Calculated properties

a learned potential, in random cells that it relaxed and DFT didn't predicts that Nb3Sb2Te5 in I-43m (pair: Sb Te) has a MLIP ordering energy (MLIP-relaxed cells, no DFT relaxation) of 48 meV atom⁻¹.
a learned potential, in random cells that it relaxed and DFT didn't gives BiInTe2 in R-3m (pair: Bi In) a MLIP ordering energy (MLIP-relaxed cells, no DFT relaxation) of 7 meV atom⁻¹.